We ran r2SCAN meta-GGA on triclinic Rb2In2PoTe (P-1, No. 2) and found that its energy of mixing from RbInPo and RbInTe in the Cmcm structure is 1.652 meV/atom.
When a sheet of BSe (R3m) (1 layer) is calculated with PBEsol+D3(BJ), the ionization potential is 5.38 eV.
We ran r²SCAN+rVV10 on N replacing O (site 4 of 8) in monoclinic HfTiGe2O8 (Cm, No. 8) (1 in 24) and found that its net spin moment of the cell is 1 μB and its largest spin moment on one atom is 0.691 μB.
When Br substituting for O in Ni2GeO4 (Fd-3m) (1 in 16) is calculated with r2SCAN meta-GGA, the substitution energy is 5.08 eV.
We ran DFT (PBEsol) on the orthorhombic lithium zirconate(010) surface (Cmmm, No. 65) (14.2 Å film) and found that its surface energy is 0.59 J/m2.
When Sb replacing Se (site 3 of 3) in monoclinic barium triselenide (Pc, No. 7) (1 in 24) is calculated with DFT-LDA (remark: doubtful: it includes the strain energy of another functional's geometry), the substitution energy is 0.66 eV.
We ran r²SCAN+rVV10 on neutral N at an interstitial site in cubic MgCo (Fd-3m, No. 227) (24-atom cell) (remark: doubtful) and found that its net spin moment of the cell is 20.21 μB.
We ran SOGGA11 on C replacing O in hexagonal Sc3ZnO (P6_3/m, No. 176) (1 in 6) (remark: doubtful: it includes the strain energy of another functional's geometry) and found that its substitution energy is 3.18 eV.